compound; case; theory; remark; result
threefold-coordinated Si with two O and one Si neighbours and an unpaired dangling bond, near the SiO2/Si(110) interface; 1.4 Å into the amorphous SiO2 from interface 1, total charge 0, reaction: Si• + HF → Si-F + H; LC-ωPBE; "one path at one site in one model; the released atom ends up bonded, not free; the climb out of an intermediate well exceeds this barrier; more than one step, with one saddle converged; not checked against measurements"; forward reaction barrier 0.47 eV
near-interface oxygen vacancy in the Al2O3/As-terminated In0.5Ga0.5As(001) stack; 1.8 Å into the amorphous Al2O3 from interface 1, the upper As-terminated (001) face of In0.5Ga0.5As against Al2O3, total charge 0, reaction: the O vacancy + H2 → 2 H on its cations; r2SCAN; "one path at one site in one model; not checked against measurements"; "forward reaction barrier 0.11 eV; reverse energy barrier 1.87 eV; ΔE = E_final − E_initial -1.76 eV"